Computed values

formula	space group	system	theory	remark	surface formation energy [J m⁻²]	observed
MoNi2	I4/mmm	(0 0 1)-oriented surface, 16.1-Å-thick slab	MACE-MPA-0 (machine-learned potential)	-	2.36	-
ZrIn3	I4/mmm	(100) surface, 10.6 Å film	LDA	doubtful: it includes the strain energy of another functional's geometry	1.40	-
Hf2TiGa2	P4/mbm	(1 0 0)-oriented surface, 10.4-Å-thick slab	PET-OMat-S (machine-learned potential)	-	2.09	-
In3AlP4	R-3m	(11-20) surface, 3.8 Å film	PBEsol	-	0.62	-
BaSrO2	P-6m2	(11-20)-oriented surface, 3.6-Å-thick slab	PBEsol	-	0.46	-
LiN3	R-3m	(11-20) surface, 9.7 Å film	PBEsol	-	0.16	-
Ag	-	(3 1 1)-oriented surface, 12.2-Å-thick slab	PBEsol	-	1.16	Ag (Fm-3m): mean surface energy = 1.14 J/m² (crystal-vapour)
YCoGe2	Cmcm	(1 0 0)-oriented surface, 8.2-Å-thick slab	PET-OMat-S (machine-learned potential)	-	1.14	-
ZrAuCu	P-6m2	(11-20) surface, 11.2 Å film	EAM (force field)	-	1.34	-
Y2SbTe	R-3m	(11-20) surface, 8.6 Å film	HSE06	doubtful: it includes the strain energy of another functional's geometry	0.93	-
InSb3Se6	P21/m	(0 1 0)-oriented surface, 6.1-Å-thick slab	N12	doubtful: it includes the strain energy of another functional's geometry	0.32	-
Cu2GaAsSe4	I-42m	(1 0 0)-oriented surface, 5.7-Å-thick slab	r²SCAN	-	0.47	-
V5Ge	Cmmm	(1 0 0)-oriented surface, 6.2-Å-thick slab	BLYP	doubtful: it includes the strain energy of another functional's geometry	1.87	-
InSiO3	P-31m	(11-20)-oriented surface, 9.5-Å-thick slab	SevenNet-l3i5 (machine-learned potential)	-	0.85	-
CeTiGe	I4/mmm	(1 0 0)-oriented surface, 6.0-Å-thick slab	PBEsol	-	1.57	-
Ru2IrCuAl2	P4/mmm	(1 0 1)-oriented surface, 8.4-Å-thick slab	PBEsol	-	2.66	-
Nb6Mn5Ru	Immm	(0 0 1)-oriented surface, 6.5-Å-thick slab	r²SCAN	doubtful	2.30	-
MgYAl4	Immm	(1 0 0)-oriented surface, 6.7-Å-thick slab	PBEsol	-	1.19	-
GaAs	P42/mnm	(1 0 0)-oriented surface, 17.3-Å-thick slab	r²SCAN	-	0.46	GaAs (zinc-blende, F-43m): surface energy = 0.86 J/m² ((110) face)
Sc4RhCu2Ga	R-3m	(10-10)-oriented surface, 5.3-Å-thick slab	PBEsol	-	1.64	-
BiNbO4	I41/a	(0 0 1)-oriented surface, 8.4-Å-thick slab	vdW-DF3-opt2	doubtful: it includes the strain energy of another functional's geometry	0.74	-
CsLiSnCl6	P312	(11-20)-oriented surface, 13.0-Å-thick slab	PBEsol	-	0.22	-
TiW3	Fm-3m	(1 1 0)-oriented surface, 4.4-Å-thick slab	r2SCAN+SOC	doubtful: it includes the strain energy of another functional's geometry	3.05	-
Na2MgSnSe4	I-4	(100) surface, 10.3 Å film	PET-OMAD-S (machine-learned potential)	doubtful: the cells may differ in a second way, such as a distortion that only some of them made, so their differences needn't come from the stated change	0.30	-
BaCaGe	Pnma	(1 0 0)-oriented surface, 12.7-Å-thick slab	r2SCAN+SOC	doubtful: it includes the strain energy of another functional's geometry	0.91	-
Cd5S2Se3	C2	(100) surface, 18.9 Å film	PBEsol	-	0.70	-
TiAu2Cu	P4/mmm	(1 1 0)-oriented surface, 6.3-Å-thick slab	EAM (force field)	-	1.21	-
LaOsGe3	I4mm	(1 0 0)-oriented surface, 4.4-Å-thick slab	PBEsol	-	1.31	-
MoCoNi2Si5	Imm2	(0 1 0)-oriented surface, 5.7-Å-thick slab	r2SCAN+rVV10	doubtful: it includes the strain energy of another functional's geometry	2.00	-
BaPdGa	P213	(1 1 0)-oriented surface, 9.6-Å-thick slab	LDA	doubtful: it includes the strain energy of another functional's geometry	0.87	-
LaZnAl	C2/m	(110) surface, 15.8 Å film	r²SCAN	-	1.34	-
AgCu7	P4/mmm	(1 1 0)-oriented surface, 9.2-Å-thick slab	r2SCAN+D3(BJ)	doubtful: it includes the strain energy of another functional's geometry	1.97	-